Computed values

crystal, symmetry, method, mean atomic volume [Å³/atom]
SrY3Te3I2, #156, r2SCAN+rVV10, 33.3
MgThV2O8, #4, r2SCAN+U, 13.5
K3Cu3SeS2, #63, r2SCAN+rVV10, 21.9
RbPrO2, R-3m, r2SCAN+rVV10, 19.0
SnP, #58, r2SCAN+rVV10, 23.1
Hf2InC MAX phase, P63/mmc, r2SCAN, 17.6
Be4SeS3, #215, HSE06, 14.9
Y5Ge2Te2, Cmce, r2SCAN+rVV10, 26.0